| formula | symmetry | case | theory | enthalpy of formation [eV per atom] | expt. |
|---|---|---|---|---|---|
| AgNO3 | P21/m | - | r2SCAN+rVV10 | -0.30 | AgNO3 (Pbca): formation enthalpy = -124.4 kJ/mol (298 K) |
| LaPt₂Cd₃ | P6/mmm, hexagonal | - | DFT (r2SCAN) | -0.60 | - |
| IrIn3 | P42/mnm | - | DFT (r2SCAN) | -0.27 | - |
| CsKTlAsS3 | P1 | - | r2SCAN+rVV10 | -0.87 | - |
| LiTc₃Pd₂ | R3m, rhombohedral | treated as non-magnetic | DFT (r2SCAN) | -0.09 | - |
| LuRuH₃ | Pm-3m, cubic | - | DFT (r2SCAN) | -0.45 | - |
| Rb₄P₂₁I | Cmcm, orthorhombic | - | r2SCAN+rVV10 | -0.36 | - |
| Ca₄Si₉O₁₉F₆ | P2, monoclinic | - | DFT (r2SCAN) | -3.30 | - |